At the r²SCAN+rVV10 level, GaAl$_5$P$_3$As$_3$ (P3m1) (remark: doubtful: it includes the strain energy of another functional's geometry) shows a formation energy from the elements of -0.62 eV per atom.
At the GGA-PBEsol level, CeAlSn (I4$_1$md) (-2.4% biaxial strain in the (001) plane, other dimensions held) (remark: doubtful) shows a near-Fermi-level density of states (DOS, window half-width ≈ 0.2 eV) of 2.358 states/eV per atom.
At the PET-OMat-S (machine-learned potential) level, GeWO5 (I4mm) shows a lowest Γ-point phonon frequency excluding acoustic modes (imaginary reported as negative) of -173.2 1/cm.
According to GGA-PBE, K$_2$TaNbO$_6$ (R3m) (remark: doubtful: it includes the strain energy of another functional's geometry) has a formation energy from the elements of -2.61 eV per atom.
According to GGA-PBEsol, chromium mononitride (CrN) (I4/mmm) (+2.4% biaxial strain in the (001) plane) (remark: doubtful) has a near-Fermi-level density of states (DOS, window half-width ≈ 0.4 eV) of 0.605 states/eV per atom.
At the GGA-PBE level, AuAlCr$_4$S$_8$ (F$\bar{4}$3m) shows a magnetic moment of 0.86 μ_B/atom.
According to GGA-PBE, aluminium orthoborate (AlBO$_3$) (R$\bar{3}$c) (on the lattice of GaBO3) has an avg. NN distance r$_{NN}$ of 1.527 angstrom and an avg. NN distance at the Al site (6 neighbors) of 2.016 angstrom.
According to LDA, In2PAs (P-4m2) (at 1 GPa) has a cell volume per atom of 25.5 Å³ per atom.
At the rVV10 level, WGeSi (I4mm) shows a cell volume per atom of 14.9 Å³ per atom.
At the GGA-PBEsol level, ScAl$_5$N$_6$ (R3) shows a cell volume per atom of 11.0 Å³ per atom.
At the MACE-MPA-0 (machine-learned potential) level, Ca2TeSe (P4mm) (P4mm order with 50% unlike pairs) shows a formation energy from the elements of -1.83 eV per atom.
According to SevenNet-l3i5 (machine-learned potential), Cu$_2$InAlO$_4$ (P$\bar{3}$1m) has a formation energy from the elements of -1.57 eV per atom.